{"compound": "amorphous HfO2 surface bearing 6.7 OH groups per nm²", "system": "tetraisopropoxohafnium adsorbed on a full inhibitor layer of bis(dimethylamino)dimethylsilane (bound by SiMe2(NMe2)2 + H* → SiC4H12N* + C2H7N; 1.7 per nm²), 1.19 nm² cell", "method": "r²SCAN+rVV10", "remark": "crowded by its periodic images; one patch of a glass that a learned potential made", "shortest distance from the molecule's Hf to an inhibitor's H [Å]": 3.14, "height of the precursor's Hf above the undisturbed layer's top heavy atom [Å]": 1.0, "net Bader charge of the adsorbed molecule [e]": -0.01}
{"compound": "clean (110) surface of tungsten", "system": "tetrakis(dimethylamido)hafnium adsorbed on a full inhibitor layer of butylsilane (bound by SiH3(nBu) → SiC4H11* + ½ H2; 4.7 per nm²), 1.48 nm² cell", "method": "r²SCAN+rVV10", "shortest distance from the molecule's Hf to an inhibitor's H [Å]": 3.18, "height of the precursor's Hf above the undisturbed layer's top heavy atom [Å]": 3.2, "net Bader charge of the adsorbed molecule [e]": 0.02}
{"compound": "clean (110) surface of copper", "system": "tetrakis(dimethylamido)hafnium adsorbed on a full inhibitor layer of aniline (bound by aniline → C6H6N* + ½ H2; 3.7 per nm²), 1.08 nm² cell", "method": "r²SCAN+rVV10", "shortest distance from the molecule's Hf to an inhibitor's H [Å]": 3.21, "height of the precursor's Hf above the undisturbed layer's top heavy atom [Å]": 2.2, "net Bader charge of the adsorbed molecule [e]": 0.01}
{"compound": "bare Ru(0001)", "system": "tetrakis(dimethylamido)hafnium adsorbed on a full inhibitor layer of butyltrihydroxysilane (bound by Si(nBu)(OH)3 → SiC4H11O3* + ½ H2; 5.1 per nm²), 1.57 nm² cell", "method": "r²SCAN+rVV10", "shortest distance from the molecule's Hf to an inhibitor's H [Å]": 3.20, "height of the precursor's Hf above the undisturbed layer's top heavy atom [Å]": 2.8, "net Bader charge of the adsorbed molecule [e]": 0.02}